Relaxed structures from a DFT study of these cases, among others:
- a parallel bilayer of MgCl2 on GaS in AbbA BcA stacking; sites lettered from the bottom, anions in capitals, strained to a common lattice
- a parallel bilayer of MgCl2 on GaS in AbbA CaB stacking; sites lettered from the bottom, anions in capitals, strained to a common lattice
- a parallel bilayer of MgCl2 on GaS midway between AbbA BcA and AbbA CaB stacking; sites lettered from the bottom, anions in capitals, strained to a common lattice
- a parallel bilayer of MgCl2 on GaS in AbbA AbC stacking; sites lettered from the bottom, anions in capitals, strained to a common lattice
- a parallel bilayer of MgCl2 on GaS sliding from AbbA BcA to AbbA CaB stacking; sites lettered from the bottom, anions in capitals, strained to a common lattice
- a parallel bilayer of MgCl2 on GaS with its upper layer shifted 1/6 of the cell's long diagonal from AbbA AbC stacking; sites lettered from the bottom, anions in capitals, strained to a common lattice
- a parallel bilayer of MgCl2 on GaS with its upper layer shifted 5/12 of the cell's long diagonal from AbbA AbC stacking; sites lettered from the bottom, anions in capitals, strained to a common lattice
- a parallel bilayer of MgCl2 on GaS with its upper layer shifted 7/12 of the cell's long diagonal from AbbA AbC stacking; sites lettered from the bottom, anions in capitals, strained to a common lattice

They can include metastable forms, forms that only their symmetry keeps from distorting, and reference structures, such as a clean host or a free molecule. Many lattices were held, and may come from another functional.

A free-standing sheet (2 Cl, 2 Ga, 1 Mg and 2 S atoms), relaxed in r2SCAN+rVV10:
7
Lattice="3.1072 -1.7939 0 3.1072 1.7939 0 0 0 25" pbc="T T F"
S 0 0 6.966
Ga 2.071 0 8.037
Ga 2.071 0 10.475
S 0 0 11.546
Cl 0 0 15.303
Mg 2.071 0 16.682
Cl 4.143 0 18.06

A free-standing sheet (2 Cl, 2 Ga, 1 Mg and 2 S atoms), relaxed in r2SCAN+rVV10 with the layers' lateral shift held:
7
Lattice="3.1072 -1.7939 0 3.1072 1.7939 0 0 0 25" pbc="T T F"
S 0.008 0 7.081
Ga 2.079 0 8.153
Ga 2.065 0 10.59
S 6.205 0 11.661
Cl 1.042 0 15.175
Mg 3.105 0 16.553
Cl 5.174 0 17.931

A free-standing sheet (2 Cl, 2 Ga, 1 Mg and 2 S atoms), relaxed in r2SCAN+rVV10:
7
Lattice="3.1072 -1.7939 0 3.1072 1.7939 0 0 0 25" pbc="T T F"
S 0 0 7.259
Ga 2.071 0 8.33
Ga 2.071 0 10.768
S 0 0 11.838
Cl 2.071 0 15.024
Mg 4.143 0 16.401
Cl 0 0 17.779

A free-standing sheet (2 Cl, 2 Ga, 1 Mg and 2 S atoms), relaxed in r2SCAN+rVV10 with the layers' lateral shift held:
7
Lattice="3.1072 -1.7939 0 3.1072 1.7939 0 0 0 25" pbc="T T F"
S 6.211 0 7.227
Ga 2.068 0 8.299
Ga 2.075 0 10.736
S 0.004 0 11.807
Cl 2.586 0 15.043
Mg 4.662 0 16.42
Cl 0.52 0 17.799

A free-standing sheet (2 Cl, 2 Ga, 1 Mg and 2 S atoms), relaxed in r2SCAN+rVV10 with the layers' lateral shift held:
7
Lattice="3.1072 -1.7939 0 3.1072 1.7939 0 0 0 25" pbc="T T F"
S 6.214 0 7.205
Ga 2.071 0 8.277
Ga 2.073 0 10.714
S 0 0 11.785
Cl 3.106 0 15.065
Mg 5.179 0 16.442
Cl 1.036 0 17.82

A free-standing sheet (2 Cl, 2 Ga, 1 Mg and 2 S atoms), relaxed in r2SCAN+rVV10 with the layers' lateral shift held:
7
Lattice="3.1072 -1.7939 0 3.1072 1.7939 0 0 0 25" pbc="T T F"
S 0.003 0 7.227
Ga 2.074 0 8.299
Ga 2.07 0 10.736
S 6.211 0 11.807
Cl 3.627 0 15.043
Mg 5.696 0 16.42
Cl 1.552 0 17.798

A free-standing sheet (2 Cl, 2 Ga, 1 Mg and 2 S atoms), relaxed in r2SCAN+rVV10:
7
Lattice="3.1072 -1.7939 0 3.1072 1.7939 0 0 0 25" pbc="T T F"
S 0 0 7.263
Ga 2.071 0 8.334
Ga 2.071 0 10.772
S 0 0 11.842
Cl 4.143 0 15.019
Mg 0 0 16.395
Cl 2.071 0 17.774

A free-standing sheet (2 Cl, 2 Ga, 1 Mg and 2 S atoms), relaxed in r2SCAN+rVV10 with the layers' lateral shift held:
7
Lattice="3.1072 -1.7939 0 3.1072 1.7939 0 0 0 25" pbc="T T F"
S 6.207 0 7.082
Ga 2.064 0 8.154
Ga 2.077 0 10.591
S 0.009 0 11.662
Cl 5.173 0 15.174
Mg 1.037 0 16.552
Cl 3.111 0 17.93

A free-standing sheet (2 Cl, 2 Ga, 1 Mg and 2 S atoms), relaxed in rev-vdW-DF2:
7
Lattice="3.1272 -1.8055 0 3.1272 1.8055 0 0 0 25" pbc="T T F"
S 0 0 6.967
Ga 2.085 0 8.055
Ga 2.085 0 10.509
S 0 0 11.597
Cl 0 0 15.28
Mg 2.085 0 16.665
Cl 4.17 0 18.048

A free-standing sheet (2 Cl, 2 Ga, 1 Mg and 2 S atoms), relaxed in rev-vdW-DF2 with the layers' lateral shift held:
7
Lattice="3.1272 -1.8055 0 3.1272 1.8055 0 0 0 25" pbc="T T F"
S 0.009 0 7.07
Ga 2.094 0 8.158
Ga 2.077 0 10.612
S 6.244 0 11.701
Cl 1.049 0 15.169
Mg 3.125 0 16.553
Cl 5.208 0 17.937

A free-standing sheet (2 Cl, 2 Ga, 1 Mg and 2 S atoms), relaxed in rev-vdW-DF2:
7
Lattice="3.1272 -1.8055 0 3.1272 1.8055 0 0 0 25" pbc="T T F"
S 0 0 7.244
Ga 2.085 0 8.333
Ga 2.085 0 10.786
S 0 0 11.875
Cl 2.085 0 15.023
Mg 4.17 0 16.405
Cl 0 0 17.789

A free-standing sheet (2 Cl, 2 Ga, 1 Mg and 2 S atoms), relaxed in rev-vdW-DF2 with the layers' lateral shift held:
7
Lattice="3.1272 -1.8055 0 3.1272 1.8055 0 0 0 25" pbc="T T F"
S 6.25 0 7.209
Ga 2.08 0 8.297
Ga 2.089 0 10.751
S 0.005 0 11.839
Cl 2.602 0 15.047
Mg 4.692 0 16.43
Cl 0.524 0 17.814

A free-standing sheet (2 Cl, 2 Ga, 1 Mg and 2 S atoms), relaxed in rev-vdW-DF2 with the layers' lateral shift held:
7
Lattice="3.1272 -1.8055 0 3.1272 1.8055 0 0 0 25" pbc="T T F"
S 6.254 0 7.191
Ga 2.084 0 8.28
Ga 2.086 0 10.733
S 0 0 11.822
Cl 3.126 0 15.063
Mg 5.213 0 16.446
Cl 1.043 0 17.83

A free-standing sheet (2 Cl, 2 Ga, 1 Mg and 2 S atoms), relaxed in rev-vdW-DF2 with the layers' lateral shift held:
7
Lattice="3.1272 -1.8055 0 3.1272 1.8055 0 0 0 25" pbc="T T F"
S 0.003 0 7.212
Ga 2.088 0 8.3
Ga 2.083 0 10.753
S 6.25 0 11.842
Cl 3.651 0 15.043
Mg 5.733 0 16.427
Cl 1.562 0 17.81

A free-standing sheet (2 Cl, 2 Ga, 1 Mg and 2 S atoms), relaxed in rev-vdW-DF2:
7
Lattice="3.1272 -1.8055 0 3.1272 1.8055 0 0 0 25" pbc="T T F"
S 0 0 7.253
Ga 2.085 0 8.341
Ga 2.085 0 10.794
S 0 0 11.882
Cl 4.17 0 15.013
Mg 0 0 16.395
Cl 2.085 0 17.779

A free-standing sheet (2 Cl, 2 Ga, 1 Mg and 2 S atoms), relaxed in rev-vdW-DF2 with the layers' lateral shift held:
7
Lattice="3.1272 -1.8055 0 3.1272 1.8055 0 0 0 25" pbc="T T F"
S 6.246 0 7.07
Ga 2.077 0 8.158
Ga 2.091 0 10.612
S 0.01 0 11.7
Cl 5.206 0 15.169
Mg 1.044 0 16.553
Cl 3.131 0 17.937

A free-standing sheet (2 Cl, 2 Ga, 1 Mg and 2 S atoms), relaxed in optB86b-vdW:
7
Lattice="3.1205 -1.8016 0 3.1205 1.8016 0 0 0 25" pbc="T T F"
S 0 0 6.971
Ga 2.08 0 8.062
Ga 2.08 0 10.511
S 0 0 11.602
Cl 0 0 15.267
Mg 2.08 0 16.655
Cl 4.161 0 18.042

A free-standing sheet (2 Cl, 2 Ga, 1 Mg and 2 S atoms), relaxed in optB86b-vdW with the layers' lateral shift held:
7
Lattice="3.1205 -1.8016 0 3.1205 1.8016 0 0 0 25" pbc="T T F"
S 0.01 0 7.072
Ga 2.09 0 8.162
Ga 2.072 0 10.612
S 6.229 0 11.703
Cl 1.047 0 15.159
Mg 3.118 0 16.546
Cl 5.196 0 17.933

A free-standing sheet (2 Cl, 2 Ga, 1 Mg and 2 S atoms), relaxed in optB86b-vdW:
7
Lattice="3.1205 -1.8016 0 3.1205 1.8016 0 0 0 25" pbc="T T F"
S 0 0 7.242
Ga 2.08 0 8.332
Ga 2.08 0 10.782
S 0 0 11.873
Cl 2.08 0 15.019
Mg 4.161 0 16.404
Cl 0 0 17.791

A free-standing sheet (2 Cl, 2 Ga, 1 Mg and 2 S atoms), relaxed in optB86b-vdW with the layers' lateral shift held:
7
Lattice="3.1205 -1.8016 0 3.1205 1.8016 0 0 0 25" pbc="T T F"
S 6.236 0 7.208
Ga 2.075 0 8.299
Ga 2.085 0 10.748
S 0.005 0 11.839
Cl 2.597 0 15.04
Mg 4.682 0 16.426
Cl 0.523 0 17.813

A free-standing sheet (2 Cl, 2 Ga, 1 Mg and 2 S atoms), relaxed in optB86b-vdW with the layers' lateral shift held:
7
Lattice="3.1205 -1.8016 0 3.1205 1.8016 0 0 0 25" pbc="T T F"
S 6.24 0 7.191
Ga 2.079 0 8.281
Ga 2.082 0 10.731
S 0 0 11.821
Cl 3.119 0 15.057
Mg 5.201 0 16.443
Cl 1.041 0 17.829

A free-standing sheet (2 Cl, 2 Ga, 1 Mg and 2 S atoms), relaxed in optB86b-vdW with the layers' lateral shift held:
7
Lattice="3.1205 -1.8016 0 3.1205 1.8016 0 0 0 25" pbc="T T F"
S 0.004 0 7.211
Ga 2.084 0 8.301
Ga 2.078 0 10.751
S 6.236 0 11.841
Cl 3.643 0 15.037
Mg 5.72 0 16.423
Cl 1.559 0 17.81

A free-standing sheet (2 Cl, 2 Ga, 1 Mg and 2 S atoms), relaxed in optB86b-vdW:
7
Lattice="3.1205 -1.8016 0 3.1205 1.8016 0 0 0 25" pbc="T T F"
S 0 0 7.249
Ga 2.08 0 8.339
Ga 2.08 0 10.789
S 0 0 11.879
Cl 4.161 0 15.01
Mg 0 0 16.395
Cl 2.08 0 17.782

A free-standing sheet (2 Cl, 2 Ga, 1 Mg and 2 S atoms), relaxed in optB86b-vdW with the layers' lateral shift held:
7
Lattice="3.1205 -1.8016 0 3.1205 1.8016 0 0 0 25" pbc="T T F"
S 6.232 0 7.072
Ga 2.071 0 8.162
Ga 2.088 0 10.612
S 0.011 0 11.703
Cl 5.195 0 15.159
Mg 1.042 0 16.546
Cl 3.125 0 17.933

A free-standing sheet (2 Cl, 2 Ga, 1 Mg and 2 S atoms), relaxed in LDA:
7
Lattice="3.0667 -1.7706 0 3.0667 1.7706 0 0 0 25" pbc="T T F"
S 0 0 7.027
Ga 2.044 0 8.106
Ga 2.044 0 10.515
S 0 0 11.594
Cl 0 0 15.236
Mg 2.044 0 16.61
Cl 4.089 0 17.982

A free-standing sheet (2 Cl, 2 Ga, 1 Mg and 2 S atoms), relaxed in LDA with the layers' lateral shift held:
7
Lattice="3.0667 -1.7706 0 3.0667 1.7706 0 0 0 25" pbc="T T F"
S 0.006 0 7.142
Ga 2.051 0 8.22
Ga 2.039 0 10.629
S 6.126 0 11.708
Cl 1.027 0 15.108
Mg 3.065 0 16.482
Cl 5.108 0 17.855

A free-standing sheet (2 Cl, 2 Ga, 1 Mg and 2 S atoms), relaxed in LDA:
7
Lattice="3.0667 -1.7706 0 3.0667 1.7706 0 0 0 25" pbc="T T F"
S 0 0 7.331
Ga 2.044 0 8.409
Ga 2.044 0 10.818
S 0 0 11.898
Cl 2.044 0 14.939
Mg 4.089 0 16.311
Cl 0 0 17.684

A free-standing sheet (2 Cl, 2 Ga, 1 Mg and 2 S atoms), relaxed in LDA with the layers' lateral shift held:
7
Lattice="3.0667 -1.7706 0 3.0667 1.7706 0 0 0 25" pbc="T T F"
S 6.129 0 7.295
Ga 2.04 0 8.373
Ga 2.049 0 10.783
S 0.005 0 11.862
Cl 2.553 0 14.965
Mg 4.601 0 16.338
Cl 0.513 0 17.71

A free-standing sheet (2 Cl, 2 Ga, 1 Mg and 2 S atoms), relaxed in LDA with the layers' lateral shift held:
7
Lattice="3.0667 -1.7706 0 3.0667 1.7706 0 0 0 25" pbc="T T F"
S 6.132 0 7.273
Ga 2.043 0 8.352
Ga 2.046 0 10.761
S 0.001 0 11.84
Cl 3.066 0 14.986
Mg 5.112 0 16.36
Cl 1.023 0 17.732

A free-standing sheet (2 Cl, 2 Ga, 1 Mg and 2 S atoms), relaxed in LDA with the layers' lateral shift held:
7
Lattice="3.0667 -1.7706 0 3.0667 1.7706 0 0 0 25" pbc="T T F"
S 0.003 0 7.297
Ga 2.047 0 8.376
Ga 2.043 0 10.785
S 6.129 0 11.864
Cl 3.579 0 14.962
Mg 5.622 0 16.334
Cl 1.532 0 17.707

A free-standing sheet (2 Cl, 2 Ga, 1 Mg and 2 S atoms), relaxed in LDA:
7
Lattice="3.0667 -1.7706 0 3.0667 1.7706 0 0 0 25" pbc="T T F"
S 0 0 7.338
Ga 2.044 0 8.416
Ga 2.044 0 10.825
S 0 0 11.904
Cl 4.089 0 14.93
Mg 0 0 16.302
Cl 2.044 0 17.675

A free-standing sheet (2 Cl, 2 Ga, 1 Mg and 2 S atoms), relaxed in LDA with the layers' lateral shift held:
7
Lattice="3.0667 -1.7706 0 3.0667 1.7706 0 0 0 25" pbc="T T F"
S 6.128 0 7.14
Ga 2.039 0 8.218
Ga 2.049 0 10.627
S 0.006 0 11.706
Cl 5.107 0 15.111
Mg 1.023 0 16.484
Cl 3.069 0 17.857

A free-standing sheet (2 Cl, 2 Ga, 1 Mg and 2 S atoms), relaxed in r2SCAN+rVV10 with the layers' lateral shift held:
7
Lattice="3.1072 -1.7939 0 3.1072 1.7939 0 0 0 25" pbc="T T F"
S 3.107 1.786 7.148
Ga 2.071 -0.008 8.219
Ga 2.072 0.006 10.657
S 3.107 -1.785 11.728
Cl 3.106 0.443 15.111
Mg 5.179 0.45 16.489
Cl 1.036 0.453 17.867
